DFT results

* Ti (space group P63/mmc), randomly placed interstitial H atoms, 3.1 per 100 lattice sites: LDA on PBEsol geometries density of states at the Fermi level 1.1 states/(eV atom)
* amorphous In-Ga-Zn oxide (In:Ga:Zn = 1:3:6), Zn atom (bonded to 5 O at 1.97 to 2.43 Å), defect-free, quenched sample 4: r²SCAN with semicore states (remark: such values missed their lab check; a learned potential made the glass) quadrupole coupling C_Q of ⁶⁷Zn 19.9 MHz
* m-HfO2, Ca in an interstitial position, in the lowest form on its migration path: HSE06 (remark: a rival form or path lies close; not checked against measurements) lowest principal value of the elastic dipole (positive if it expands the crystal) (charge +2, Fermi level at the valence band top) 10.1 eV, middle principal value of the elastic dipole (positive if it expands the crystal) (charge +2, Fermi level at the valence band top) 22.9 eV, highest principal value of the elastic dipole (positive if it expands the crystal) (charge +2, Fermi level at the valence band top) 25.1 eV
* aqueous-phase ligand substitution ([SbCl2(OH)2]⁻ + Cl⁻ + H⁺ ⇄ [SbCl3(OH)]⁻ + H2O): ωB97M-V/SMD//B3LYP-D4 with 12 explicit outer waters (remark: not checked against measurements, and ωB97M-V/SMD's mean absolute error on binding constants is 1.8 log units) log10 of the equilibrium constant at 25 °C 0.9, standard Gibbs energy of reaction at 25 °C -5.2 kJ/mol
* Si–N bond-breaking reaction between NH3 and Si(OH)3-NHSiH3 (silicon nitride in the cluster approximation) under aqueous conditions, 3 further explicit waters, etchant at 1 mol/L, an alternative to the lowest path found, associative path: LC-ωPBE-D3(BJ)/SMD//B3LYP-D4 (remark: this method missed its lab check; ωB97M-V's Si-N barriers are far below those from measured etch rates) Gibbs energy barrier at 25 °C (largest rise from the reactants or any minimum reached first) 85.7 kJ/mol
* benzaldehyde adsorbed on Ru(0001), with a quarter layer of O in hcp hollows (2×2), coverage 0.99 per nm², intact: r²SCAN+rVV10 (remark: not checked against measurements; a bond of the surface opens) adsorption energy (negative if bound) -1.89 eV
* CH3Cl adsorbed on Sc/Si-terminated ScSi(010) (axes c < a < b): rev-vdW-DF2 (remark: the program warned about an electronic state) shortest bond from adsorbate Cl to surface Sc 2.68 Å, longest C-H bond length within the adsorbate 1.10 Å, C-Cl bond length within the adsorbate 1.82 Å
* reactant complex of the gas-phase protolysis Rh(acac)(cod) + N2H4 → Rh(NH2NH)(cod) + Hacac, singlet; Hacac: acetylacetone (enol), acac: acetylacetonate, cod: 1,5-cyclooctadiene: ωB97X-D3(BJ) Rh-O distance (bond that the reaction breaks) 2.05 Å, Rh-O Mayer bond order (bond that the reaction breaks) 0.73, H-N distance (bond that the reaction breaks) 1.02 Å, H-N Mayer bond order (bond that the reaction breaks) 0.96, Rh-N distance (bond that the reaction forms) 3.42 Å, Rh-N Mayer bond order (bond that the reaction forms) 0.06